Compound	Symmetry	Method	Result
V₄Mn₃Fe	Pmmm, no. 47	r2SCAN + SOC	μ_orb of Fe (spins ∥ c) 0.043 Bohr magnetons; orbital moment μL of Fe for b-axis magnetisation 0.041 Bohr magnetons
WMnNi₆	P4/mmm, no. 123	r2SCAN + SOC	μ_orb of Mn (spins ∥ c) 0.019 Bohr magnetons; local orbital moment on Mn for spin quantisation along the a axis 0.017 Bohr magnetons
MnAgZn₆	P4/mmm, no. 123	r2SCAN + SOC	μ_orb of Mn (spins ∥ c) 0.010 Bohr magnetons; local orbital moment on Mn for spin quantisation along the a axis 0.011 Bohr magnetons
HfCo4Ge2	P42/mnm	r2SCAN + SOC	μ_orb of Hf (spins ∥ c) 0.015 Bohr magnetons; local orbital moment on Hf for spin quantisation along the a axis -0.001 Bohr magnetons
Ti₂MnPt₂CuGa₂	P-4m2, no. 115	r2SCAN + SOC	μ_orb of Mn (spins ∥ c) 0.037 Bohr magnetons; local orbital moment on Mn for spin quantisation along the a axis 0.030 Bohr magnetons
Co₃Rh₃Pt₂	Pmmm, no. 47	r2SCAN + SOC	local orbital moment on Pt for spin quantisation along the a axis 0.045 Bohr magnetons; μ_orb of Pt (spins ∥ c) 0.058 Bohr magnetons
NbVGa	Imma, no. 74	r2SCAN + SOC	local orbital moment on V for spin quantisation along the a axis -0.027 Bohr magnetons
VFe₂Pd₆	C2/m, no. 12	r2SCAN + SOC	orbital moment μL of V for b-axis magnetisation 0.014 Bohr magnetons; orbital moment μL of Fe for b-axis magnetisation 0.058 Bohr magnetons; V orbital moment for magnetization along [0.61 0 1] -0.004 Bohr magnetons; Fe orbital moment for magnetization along [0.61 0 1] 0.058 Bohr magnetons
MnPtCu₄	C2/m, no. 12	r2SCAN + SOC	orbital moment μL of Mn for b-axis magnetisation 0.018 Bohr magnetons; Mn orbital moment for magnetization along [1 0 0.30] 0.022 Bohr magnetons
LiMgPdSn-type VFeCoAl	-	r2SCAN + SOC	μ_orb of Fe (spins ∥ c) 0.025 Bohr magnetons; local orbital moment on Fe for spin quantisation along the a axis 0.026 Bohr magnetons
LaFe₂Ga₉	P6/mmm, no. 191	r2SCAN + SOC	μ_orb of La (spins ∥ c) -0.016 Bohr magnetons; μ_orb of Fe (spins ∥ c) 0.026 Bohr magnetons; local orbital moment on La for spin quantisation along the a axis -0.013 Bohr magnetons
Hägg carbide (Fe₅C₂)	-	r2SCAN + SOC	orbital moment μL of C for b-axis magnetisation -0.002 Bohr magnetons; C orbital moment for magnetization along [−0.09 0 1] -0.002 Bohr magnetons
CoNi₅Rh₂	Pbam, no. 55	r2SCAN + SOC	local orbital moment on Rh for spin quantisation along the a axis 0.073 Bohr magnetons; orbital moment μL of Rh for b-axis magnetisation 0.073 Bohr magnetons
SrMnFeC2	I-4m2	r2SCAN + SOC	μ_orb of Fe (spins ∥ c) 0.008 Bohr magnetons; μ_orb of C (spins ∥ c) 0.002 Bohr magnetons; local orbital moment on Mn for spin quantisation along the a axis 0.006 Bohr magnetons; local orbital moment on Fe for spin quantisation along the a axis 0.039 Bohr magnetons; local orbital moment on C for spin quantisation along the a axis 0.000 Bohr magnetons
MnV₂Te₄	C2/m, no. 12	r2SCAN + SOC	Mn orbital moment for magnetization along [−0.06 0 1] 0.040 Bohr magnetons; V orbital moment for magnetization along [−0.06 0 1] -0.005 Bohr magnetons; orbital moment μL of Mn for b-axis magnetisation 0.036 Bohr magnetons
Fe₂Ni₇	P-62m, no. 189	r2SCAN + SOC	μ_orb of Fe (spins ∥ c) 0.047 Bohr magnetons; local orbital moment on Fe for spin quantisation along the a axis 0.053 Bohr magnetons
Ba2FeO3Br	P4/nmm	r2SCAN + SOC	μ_orb of Fe (spins ∥ c) 0.019 Bohr magnetons; μ_orb of Fe (spins ∥ [110]) 0.020 Bohr magnetons
MnPd₅In₂	Fmmm, no. 69	r2SCAN + SOC	μ_orb of Mn (spins ∥ c) 0.015 Bohr magnetons; orbital moment μL of Mn for b-axis magnetisation 0.016 Bohr magnetons
Sc2IrO6	P42/mnm	r2SCAN + SOC	μ_orb of Ir (spins ∥ c) -0.008 Bohr magnetons; μ_orb of Ir (spins ∥ [1 −1 0]) -0.030 Bohr magnetons
Sc3Zr3MnTe2	P-62m	r2SCAN + SOC	μ_orb of Zr (spins ∥ c) -0.002 Bohr magnetons; local orbital moment on Zr for spin quantisation along the a axis -0.002 Bohr magnetons
CaFe₁₂B₆	R-3m, no. 166	r2SCAN + SOC	μ_orb of Ca (spins ∥ c) -0.001 Bohr magnetons; μ_orb of B (spins ∥ c) -0.002 Bohr magnetons; local orbital moment on Ca for spin quantisation along the a axis -0.003 Bohr magnetons; local orbital moment on B for spin quantisation along the a axis -0.003 Bohr magnetons
LiFeAs	P4/nmm	r2SCAN + SOC	μ_orb of Fe (spins ∥ [1 −1 0]) 0.065 Bohr magnetons; μ_orb of Fe (spins ∥ [110]) 0.067 Bohr magnetons
Ti₄MnRh	P4/mmm, no. 123	r2SCAN + SOC	μ_orb of Mn (spins ∥ c) 0.013 Bohr magnetons; local orbital moment on Mn for spin quantisation along the a axis 0.012 Bohr magnetons
Ni₂Pd₈Cu	C2/m, no. 12	r2SCAN + SOC	Ni orbital moment for magnetization along [0.16 0 1] 0.079 Bohr magnetons; Cu orbital moment for magnetization along [0.16 0 1] 0.004 Bohr magnetons